Simulation summary

Crystal	Symmetry	Method	Remark	ΔH<sub>f</sub> [eV atom⁻¹]
L12 VNi<sub>3</sub>	-	r2SCAN meta-GGA	-	-0.15
Sr<sub>2</sub>Ca	R-3m, #166	HSE06 hybrid DFT	-	0.02
Sr<sub>4</sub>As<sub>2</sub>O	I4mm, #107	HSE06 hybrid DFT	doubtful: it includes the strain energy of another functional's geometry	-1.73
TiVMoIr	F-43m, #216	DFT-LDA	-	-0.54
Mg4Mn4SnSi2Ge	I4mm	SCAN	doubtful: it includes the strain energy of another functional's geometry	-0.20
PTeSe	C2/m, #12	DFT (PBEsol)	-	0.06
SnB<sub>2</sub>O<sub>3</sub>F<sub>2</sub>	P31m, #157	SevenNet-l3i5 (machine-learned potential)	doubtful: it includes the strain energy of another functional's geometry	-2.38
VS<sub>2</sub>IBr	P-1, #2	DFT-LDA	doubtful: it includes the strain energy of another functional's geometry	-0.88
CsScCdCl<sub>6</sub>	P312, #149	DFT-LDA	-	-1.95
Zr<sub>3</sub>Cu<sub>4</sub>Si<sub>2</sub>	P-62m, #189	DFT (PBEsol)	-	-0.59
Nb<sub>4</sub>InC<sub>2</sub>O	P-6m2, #187	HSE06 hybrid DFT	doubtful: it includes the strain energy of another functional's geometry	-0.90
TaWMoN<sub>3</sub>	R3, #146	LAK	-	-0.56
Y<sub>3</sub>RuZn<sub>2</sub>	P4/mmm, #123	rev-vdW-DF2	-	-0.41
Ca<sub>2</sub>CoPtN	P4/mmm, #123	PET-OMat-S (machine-learned potential)	-	-0.71
MgScCu<sub>4</sub>	F-43m, #216	DFT (PBEsol)	-	-0.23
Li<sub>2</sub>Ba<sub>2</sub>ZrS<sub>5</sub>	C2/m, #12	r2SCAN+D3(BJ)	-	-2.11
KNaPH	P3m1, #156	DFT (PBEsol)	-	-0.32
Ti2PtS4Se2	P3m1	HSE06+D3(BJ)	-	-1.15
Ca<sub>3</sub>LaY<sub>3</sub>O<sub>9</sub>	R3, #146	r2SCAN meta-GGA	-	-3.47
Rb2CdBr4	I4/mmm	DFT-LDA	doubtful: it includes the strain energy of another functional's geometry	-1.60
ZrRuNiAl	F-43m, #216	RPA@r2SCAN	doubtful: it includes the strain energy of another functional's geometry	-0.60
Ba<sub>3</sub>MgO<sub>4</sub>	Pm-3m, #221	r2SCAN+D4	-	-2.50
LiHg2AlSe4	I-4	PET-MAD-S 1.6+D3(BJ) (machine-learned potential)	-	-0.75
InBiS<sub>2</sub>	R-3m, #166	HSE06 hybrid DFT	-	-0.34